Simulation summary

[optB88-vdW] cubic tungsten triselenide [Pm-3m] (remark: doubtful: it includes the strain energy of another functional's geometry): energy relative to the P4/mbm structure = 232.2 meV/atom